First-principles data

Calculations on magnesium-doped Hf$_{0.75}$Zr$_{0.25}$O$_{2}$ in the polar Pca2_1 phase, Mg on 6.25% of cation sites with compensating V_O on 3.12% of O sites (unstressed, one Hf$_{23}$Zr$_{7}$Mg$_{2}$O$_{62}$ special quasi-random structure, single-domain, long axis labelled 1, positive 3 along the polarization relative to the fluorite parent phase) with r2SCAN meta-GGA (remark: not checked against measurements) yield an elastic tensor component C$_{11}$ of 352 GPa, an elastic tensor component C$_{22}$ of 386 GPa, an elastic tensor component C$_{33}$ of 398 GPa, an elastic tensor component C$_{23}$ of 130 GPa, an elastic tensor component C$_{13}$ of 105 GPa and an elastic tensor component C$_{12}$ of 137 GPa.
With r2SCAN+rVV10, we obtain for HfO$_{2}$:(Sr,Nb) in the polar Pca2₁ phase, on 3.12% and 6.25% of cation sites respectively (unstressed, one Hf$_{29}$Nb$_{2}$SrO$_{64}$ special quasi-random structure, single-domain, long axis labelled 1, positive 3 along the polarization relative to the fluorite parent phase) (remark: not checked against measurements) an elastic tensor component C$_{11}$ of 386 GPa, an elastic tensor component C$_{22}$ of 401 GPa, an elastic tensor component C$_{33}$ of 385 GPa, an elastic tensor component C$_{23}$ of 131 GPa, an elastic tensor component C$_{13}$ of 114 GPa and an elastic tensor component C$_{12}$ of 151 GPa.
Calculations on potassium-doped Hf$_{0.5}$Zr$_{0.5}$O$_{2}$ in the polar Pca2_1 phase, K on 6.25% of cation sites with compensating V_O on 4.69% of O sites (unstressed, one Hf$_{15}$Zr$_{15}$K$_{2}$O$_{61}$ special quasi-random structure, single-domain, long axis labelled 1, positive 3 along the polarization relative to the fluorite parent phase) with GGA-PBEsol (remark: not checked against measurements; a more distorted form of the stress-free polar phase is lower) yield an elastic tensor component C$_{11}$ of 336 GPa, an elastic tensor component C$_{22}$ of 312 GPa, an elastic tensor component C$_{33}$ of 319 GPa, an elastic tensor component C$_{23}$ of 110 GPa, an elastic tensor component C$_{13}$ of 108 GPa and an elastic tensor component C$_{12}$ of 131 GPa.
With r2SCAN meta-GGA, we obtain for wurtzite GaN with 16.7% Ca and 16.7% Zr on the cation sublattice (single-domain (0001) epitaxial film, 0% biaxial strain, alloy modeled by one Ga$_{32}$Ca$_{8}$Zr$_{8}$N$_{48}$ SQS) (remark: not checked against measurements) an elastic tensor component C$_{11}$ of 240 GPa, an elastic tensor component C$_{12}$ of 121 GPa, an elastic tensor component C$_{13}$ of 108 GPa, an elastic tensor component C$_{33}$ of 215 GPa and an elastic tensor component C$_{44}$ of 65 GPa.
Calculations on HfO$_{2}$:(Sc,W) in the polar Pca2₁ phase, on 12.5% and 6.25% of cation sites respectively (unstressed, one Hf$_{26}$Sc$_{4}$W$_{2}$O$_{64}$ special quasi-random structure, single-domain, long axis labelled 1, positive 3 along the polarization relative to the fluorite parent phase) with GGA-PBEsol (remark: not checked against measurements) yield an elastic tensor component C$_{11}$ of 334 GPa, an elastic tensor component C$_{22}$ of 368 GPa, an elastic tensor component C$_{33}$ of 370 GPa, an elastic tensor component C$_{23}$ of 119 GPa, an elastic tensor component C$_{13}$ of 96 GPa and an elastic tensor component C$_{12}$ of 125 GPa.
With HSE06 hybrid DFT, we obtain for vacancy-compensated 12.5 cation% La-doped HfO$_{2}$ in the polar Pca21 structure (3.12% of O sites vacant, layer-by-layer dopant filling of adjoining cation planes stacked along a) (zero stress, Hf$_{28}$La$_{4}$O$_{62}$ supercell, single domain, axis 1 ∥ long axis, axis 3 ∥ P (fluorite reference)) (remark: not checked against measurements) an elastic tensor component C$_{11}$ of 338 GPa, an elastic tensor component C$_{22}$ of 379 GPa, an elastic tensor component C$_{33}$ of 373 GPa, an elastic tensor component C$_{23}$ of 129 GPa, an elastic tensor component C$_{13}$ of 108 GPa and an elastic tensor component C$_{12}$ of 136 GPa.
Calculations on wurtzite GaN with 16.7% Be and 16.7% Hf on the cation sublattice (zero stress, one Ga$_{32}$Be$_{8}$Hf$_{8}$N$_{48}$ special quasirandom structure (SQS), single-domain) with GGA-PBEsol (remark: not checked against measurements) yield an elastic tensor component C$_{11}$ of 292 GPa, an elastic tensor component C$_{12}$ of 130 GPa, an elastic tensor component C$_{13}$ of 118 GPa, an elastic tensor component C$_{33}$ of 268 GPa and an elastic tensor component C$_{44}$ of 83 GPa.
With r2SCAN meta-GGA, we obtain for magnesium-doped HfO$_{2}$ in the polar Pca2_1 phase, Mg on 6.25% of cation sites with compensating V_O on 3.12% of O sites (coherently strained (001) film, -2% biaxial, disorder represented by one Hf$_{30}$Mg$_{2}$O$_{62}$ quasirandom cell, single ferroelectric domain, 1-axis long, 3-axis parallel to the fluorite-referenced polarization) (remark: not checked against measurements) an elastic tensor component C$_{11}$ of 406 GPa, an elastic tensor component C$_{22}$ of 408 GPa, an elastic tensor component C$_{33}$ of 433 GPa, an elastic tensor component C$_{23}$ of 152 GPa, an elastic tensor component C$_{13}$ of 123 GPa and an elastic tensor component C$_{12}$ of 187 GPa.